We ran r2SCAN on Li2MoTe3 (space group P-1) and found that its calculated bandgap is 0.00 eV.

When Lu2ZrO5 (space group P21/c) is calculated with r2SCAN, the formation energy is -3.81 eV atom⁻¹.

We ran r2SCAN on Ti6CuGa (space group I4/mmm) and found that its formation energy is -0.20 eV atom⁻¹.

When Al2VO4 (space group C2/m) is calculated with r2SCAN+U, the shear modulus is 114 GPa and the elastic modulus (E) is 289 GPa.

When Ag2NbO3 (space group R-3) is calculated with r2SCAN, the volume is 14.6 A^3/atom.

We ran r2SCAN on ReB2 (space group R-3m) and found that its formation energy is -0.44 eV atom⁻¹.

We ran r2SCAN on W3Mn3C (space group Fd-3m) and found that its shear modulus is 143 GPa and its elastic modulus (E) is 348 GPa.

When a Ni3AlSi2(21-31) slab (space group P6/mmm) (no spin) is calculated with r2SCAN, the surface energy is 2.03 J/m2.

When Sc3Co2Al (space group Fd-3m) is calculated with r2SCAN, the net magnetic moment μ is 0.00 μB per atom.

When a Ca4Y2Mn3Al9(112) slab (space group C2/m) is calculated with r2SCAN, the surface energy is 1.17 J/m2.

When Cu2TaAl (space group Fm-3m) is calculated with r2SCAN, the net magnetic moment μ is 0.00 μB per atom.

When CaCu4O6 (space group P-1) is calculated with r2SCAN+U+rVV10, the formation energy is -1.08 eV atom⁻¹.

When InTiN2 (space group R3m) is calculated with r2SCAN, the net magnetic moment μ is 0.00 μB per atom.

When Li11Nb12O36 (space group P1) is calculated with r2SCAN, the volume is 10.8 A^3/atom.

When ZnSnO (space group P3m1) is calculated with r2SCAN+rVV10, the formation energy is -1.08 eV atom⁻¹.

When Cu2HgRuSe4 (space group R-3m) is calculated with r2SCAN+rVV10, the crystallographic density Dx is 7.18 g/cm³, the E_hull (compound itself excluded from the hull) is 145 meV atom⁻¹, the cohesive energy Ec is 3.50 eV atom⁻¹ and the DOS at the Fermi level is 0.47 per eV per atom.